Simulation summary

1. [Au(C$_{2}$H$_{2}$N$_{3}$)$_{2}$]⁻ anion in water, linear, singlet, ligand bound by 2 ring N; ligand, in any protonation state: 1,2,4-triazole: ωB97M-V/SMD//B3LYP-D4 with no outer waters IAO-derived charge on the gold atom 0.46 e, mean intrinsic atomic orbital charge per 1,2,4-triazole ligand -0.73 e